Computed values

crystal  space group  case  functional  remark  result
clean (100) surface of TiN  -  inhibitor layer of CF3COOH (bound by CF3COOH → C2O2F3* + ½ H2), 1.78 nm² of surface per supercell  r²SCAN+rVV10  this method missed its lab check on layers' densities and losses  mean reaction energy of the molecules added between 3.9 and 4.5 per nm² -2.62 eV; mean reaction energy of the molecules added between 4.5 and 5 per nm² -2.58 eV; mean reaction energy of the molecules added between 5 and 5.6 per nm² -2.07 eV; mean reaction energy of the molecules added between 5.6 and 6.2 per nm² 1.37 eV
surface-bound SiClCH₃ on silicon-terminated Mo₅Si₃(110)  -  -  rev-vdW-DF2  -  adsorbate net charge from Bader charge analysis -0.14 e; work function shift on adsorption at 1 adsorbate per 1.01 nm² 0.11 eV; highest adsorbate normal-mode frequency (harmonic approximation) 3013 cm^-1
Mg3Ni2Ga  Fd-3m  r2SCAN structure  LAK  -  Sharvin conductance per unit area through the (001) plane 0.492 ×10¹⁵ S/m²; Sharvin conductance per unit area through the (110) plane 0.515 ×10¹⁵ S/m²; Sharvin conductance per unit area through the (111) plane 0.491 ×10¹⁵ S/m²
N-substituted CaTiO₃ perovskite (2 N replacing O, 1 O vacancy, 8-f.u. cell)  -  minimum-energy configuration among those sampled, fully optimized, P1 symmetry, a ≤ b ≤ c in pseudocubic notation  DFT-LDA  the same calculation in r2SCAN+rVV10 missed its lab check; the cell is polar, so this may be a frozen ferroelectric's response  soft-mode frequency along the a axis 109 cm^-1; wavenumber of the soft transverse optical phonon polarised along b 139 cm^-1; soft-mode frequency along the c axis 73 cm^-1; proportion of the ionic dielectric response along a arising from the soft phonon 0.32; relative contribution of the soft mode to the lattice dielectric constant along b 0.12; fraction of the c-axis ionic permittivity due to the soft mode 0.65
gas-phase reaction TaCl5 + SiH4 → TaHCl4 + SiH3Cl  -  -  CCSD(T)//PBE0-D3(BJ)  not checked against measurements  ΔH^‡ at 298 K for one step, referenced to isolated reactants 76.4 kJ mol⁻¹
the gas-phase reaction NbCl5(SMe2) → NbCl5 + Me2S  -  -  PBE0-D3(BJ)  -  Nb-S bond length to the leaving ligand in the reactant 2.752 Å; total Wiberg-Mayer bond order to the leaving ligand 0.38; relaxed force constant of the bond that breaks 63 N/m; Bader charge of the leaving ligand in the reactant 0.16 e; non-ZPE-corrected dissociation energy to fragments in their unrelaxed geometries 126 kJ mol⁻¹
tricarbonyl(2,3-dimethylbutadiene)ruthenium adsorbed on Ru(0001), with a full layer of H in fcc hollows  -  adsorbed without dissociation, 0.99/nm²  vdW-DF2  not checked against measurements  adsorption energy E_ads (negative = exothermic) -0.53 eV
interstitial H in amorphous In-Ga-Zn oxide (In:Ga:Zn = 2:2:1)  -  mean over sites  HSE06 (relaxed in HSE06)  a learned potential made the glass; not checked against measurements; in r2SCAN it would probably ionise first at some sites  minimum one-step diffusion barrier for H hopping between metal neighbors in the -1 charge state 0.66 eV
2H-MoSe₂:V (P63/mmc, 12.5% Mo-site substitution, [V] = 2.0×10²¹ cm⁻³)  -  bulk layered structure, periodically repeated neutral impurities, r2SCAN+rVV10 lattice of the pure host, spin-orbit coupling not included  r²SCAN on r²SCAN+rVV10 geometries  the same calculation in HSE06 missed its lab check  calculated carrier-induced bandgap shift at matched hole density (undoped host, uniform neutralising background) 0.016 eV
missing O atom near the interface of a SiO₂ film on Si(111)  -  5.6 Å from interface 2 in a-SiO₂, coordinated by 2 Si  HSE06 hybrid DFT  one site in one model; one charge is only metastable; this method missed its lab check; includes rebonding  configuration coordinate displacement ΔQ for the +2/0 transition 15.5 amu^½ Å
gas-phase silylation Rh(hfac)(CO)2 + Si2H6 → Rh(SiH3)(CO)2 + SiH3OC(CF3)(CHC(CF3)(O))  -  hfac: hexafluoroacetylacetonate  ωB97X-D3(BJ)  -  Rh-Si distance (new bond, first product) 2.29 Å; Rh-Si Mayer BO (bond formed, product 1) 1.06; charge on Rh in the first product from Hirshfeld population analysis 0.07 e; length of the new silicon–oxygen bond in the second reaction product 1.69 Å; Mayer bond order of the new Si-O bond in the second product 0.99; q(Si) (Hirshfeld, second product) 0.40 e
an isolated pair of neutral Si and Se atoms  -  lowest electronic state found, relative to the separate atoms  scalar-relativistic Hartree-Fock  not checked against measurements  interaction energy at a separation of 0.2 Å 9034.9 eV; interaction energy at a separation of 0.25 Å 5646.3 eV; interaction energy at a separation of 0.3 Å 3668.9 eV; interaction energy at a separation of 0.35 Å 2485.8 eV; interaction energy at a separation of 0.4 Å 1757.4 eV; interaction energy at a separation of 0.45 Å 1291.1 eV
amorphous-phase In₂O₃  -  O atom (bonded to 4 In at 2.12 to 2.57 Å), melt-quench model no. 4, without defects  LAK on r²SCAN geometries  such values missed their lab check; a learned potential made the glass  C_Q(¹⁷O) 2.09 MHz
FSG dielectric (SiOF) with [F] = 7 at.% (Si₃₆F₈O₆₈)  -  reaction Si-F + H2 → Si-H + HF of one molecule with one Si-F bond, at one 1.58 Å bond picked as typical, with the attacked Si bonded to F at 1.58, O at 1.60, O at 1.61 and O at 1.61 Å, and the leaving F to 1 Si, at the transition state  r²SCAN+rVV10  the glass is a bond-switching model  imaginary frequency (rest of the glass fixed) 739 cm^-1; distance of the departing fluorine atom from the attacked silicon atom 2.04 Å; Si(attacked)–H(attacking, from the molecule) distance 1.60 Å; internuclear distance r between the attacking and transferred H atoms of the molecule 1.01 Å; distance between the leaving F and the transferred H 1.15 Å
gaseous CF3SO3H  -  name: trifluoromethanesulfonic acid  ωB97M-V//ωB97X-D3(BJ)  -  C 2p character of the excess-electron orbital in the fragmented anion 52 %; F 2p character of the excess-electron orbital in the fragmented anion 20 %; O 2p character of the excess-electron orbital in the fragmented anion 16 %; C 2s character of the excess-electron orbital in the fragmented anion 5 %; fraction of the fragmented anion's excess-electron orbital lying outside the occupied free-atom shells 6 %; r.m.s. radius of the captured electron's orbital in the anion after dissociation 1.5 Å
β-trisilicon tetranitride  -  pair made of H in an interstitial position and O in an interstitial position (Hᵢ–Oᵢ), overall spin moment 1 μB when the defect charge is -2, 0 μB when it is -3, metastable arrangement when it is -2  r2SCAN meta-GGA  one charge is never the lowest (negative U); the pair isn't bound at some charges; such energies were too low in their lab check  vertical emission energy for radiative electron capture at charge state -2 1.25 eV; vertical optical transition energy for electron ionization at q = -3 3.86 eV; photon energy of vertical emission on hole capture at charge -3, if radiative 1.13 eV; vertical photoionisation energy for hole release from charge state -2 3.73 eV
the reaction Al(N(CH3)2)(Me-amd)* → Al(Me-amd)* + N(CH3)2* on Al/Sc-terminated Al3Sc(111)  -  Me-amd: N,N'-dimethylacetamidinate  harmonic transition-state theory on rev-vdW-DF2  this method missed its lab check on barriers  log10 k_fwd (s⁻¹) at 200 °C 0.8; log10 k_fwd (s⁻¹) at 300 °C 2.9; log10 k_fwd (s⁻¹) at 400 °C 4.4; log₁₀(k_−1/s⁻¹), reverse step, per site with θ = 1 for each reacting adsorbate, T = 300 °C 9.5
amorphous InGaZnO4  -  Zn atom (neighbours O at 1.91, 1.93, 1.96 and 2.00 Å; nearest metal Zn at 2.96 Å; 6.22 Å from the defect) at interstitial H (charge 0; as H on metal; nearest metals Zn at 1.6 Å, In at 2.0 Å, Zn at 2.5 Å, Zn at 2.7 Å and Ga at 3.0 Å)  LAK on r²SCAN geometries  a learned potential made the glass; the structure isn't a minimum in HSE06; this form is never the stable one in HSE06  s-orbital spin population in the atom's PAW sphere -0.001 electrons; p-orbital spin population in the atom's PAW sphere 0.000 electrons; l = 2 spin population in the atom's PAW augmentation sphere 0.013 electrons
splitting of surface-bound Pt(CH₃) into one platinum adatom and adsorbed CH₃ on the silicon-terminated (011) face of PtSi (unit-cell edges b < a < c)  -  -  harmonic transition-state theory on RPBE//rev-vdW-DF2  the barrier may be too low, as DFT didn't follow the whole path; an earlier saddle may be higher  log10 k_fwd (s⁻¹) at 200 °C 7.0; log10 k_fwd (s⁻¹) at 300 °C 7.8; log10 k_fwd (s⁻¹) at 400 °C 8.4; log₁₀(k_−1/s⁻¹), reverse step, per site with θ = 1 for each reacting adsorbate, T = 300 °C 6.7
shorted TiN/PbTiO₃/TiN ferroelectric capacitor (tetragonal P4mm film, all layers (001)-oriented)  -  16 cation planes thick, ending in TiO2 below and PbO above, rock-salt TiN strained to fit the film, abrupt single-domain model, polarized toward the top interface  RPBE on r²SCAN+rVV10 geometries  not checked against measurements; the electrode is strained by up to 8.1%; sensitive to the k-mesh; carriers spilled into the film in r2SCAN+rVV10, so barriers and fields reflect a pinned band edge, not the interface  internal electric field along the film normal (positive along the polarization) -0.6 MV/cm
Li₂MgIn  Fm3̄m  -  r²SCAN + Boltzmann transport  this method missed its lab check  phonon-limited electrical resistivity at 295 K 8.77 uOhm cm; phonon-limited electrical resistivity at 373 K 11.4 uOhm cm; phonon-limited electrical resistivity at 673 K 21.2 uOhm cm
one additional O atom incorporated in an amorphous TiSi matrix  -  in one cell, at the highest saddle of the easiest endless path, with nearby atoms Si 1.71, Ti 1.95, Ti 2.25, Ti 2.26, Ti 2.47 Å away  r2SCAN meta-GGA  a learned potential made the glass  O net atomic charge (Bader partitioning) -1.55 e; partial atomic volume Ω_O (rough estimate) 9.4 Å³; maximum atomic displacement in the host (occurring for Si) 0.52 Å
B in place of one Si atom 4.1 Å below the Si-terminated NbSi2(10-12) surface  -  -  RPBE on rescaled rev-vdW-DF2 geometries  the same calculation in rev-vdW-DF2 missed its lab check on pure metals  substitutional impurity formation energy (μ_B set by gaseous BH₃ minus 3/2 H₂, μ_Si by bulk solid Si) 0.85 eV
m-HfO₂(1̄11) with 2.3 terminal and 2.3 bridging OH nm⁻², after Br substitution of 1.5 OH nm⁻²  -  reaction OH(surface) + 1/2 Br2(g) → Br(surface) + 1/2 O2(g) + 1/2 H2(g), periodic surface cell, 1.31 nm² in area  RPBE//r²SCAN+rVV10  not checked against measurements  average ΔE of reaction over the coverage range from zero to the present coverage 1.49 eV